DFT results

Formula, Space group, System, Functional, Average distance between the defect N and its 3 neighbouring Ge atoms in a supercell of 64 lattice sites sampled at a single k-point [Å]
diamond-cubic Ge, Fd-3m, "N on Ge's site next to Sn on Ge's site, at the measured lattice, charge +1, C3v symmetry", RPBE, 2.107